Simulation summary

rSCAN gives BaFe2O6Zr in P4/mmm a D(E) averaged from about 0.2 eV below to about 0.2 eV above E_F of 0.460 states/eV per atom, a spin polarization P close to the Fermi level of -62.69 % and a largest single-site spin moment (m_max) of 3.478 μ_B.